crystal  symmetry  case  method  remark  result
alpha-quartz SiO2  P3221  B on Si's site, net spin 2 μB at charge +1 and 1 μB at charge 0, in a metastable form at charge 0  DFT-r2SCAN  the same atoms are lower as another defect; one charge would lose its carrier to a band; such values missed their lab check  effective phonon energy at charge +1, +1/0 configuration coordinate 18 meV; structural relaxation energy of the q = 0 state from the atomic positions of the q = +1 state 0.64 eV; S (q = 0, from the q = +1 geometry) 15; effective phonon energy at charge 0, +1/0 configuration coordinate 26 meV; spectral width of the emission at T = 0 K (e⁻ capture, initial q = +1) 0.53 eV
monoclinic HfO₂  P2₁/c, No. 14  Mg_Hf center, total magnetic moment 0 μB for q = 0 and 1 μB for q = -1  DFT-HSE06  one charge is never the lowest (negative U); one vibration describes it poorly; such values missed their lab check  effective phonon energy at charge 0, 0/-1 configuration coordinate 84 meV; S (q = -1, from the q = 0 geometry) 120; effective phonon energy at charge -1, 0/-1 configuration coordinate 34 meV